Calculated properties

1. Al₃Cu [I4/mmm]: DFT-PBEsol lowest zone-centre optic mode frequency (negative when imaginary) 117.9 cm-1
2. TaMo₂ReS₈ [P2/m]: DFT-r2SCAN calculated band gap 0.00 eV
3. MoPt [P4/mmm]: EAM (force field) atomic volume 15.8 Å³ per atom
4. Pt₂ZrTiS₈, isolated sheet: LAK IP 6.43 eV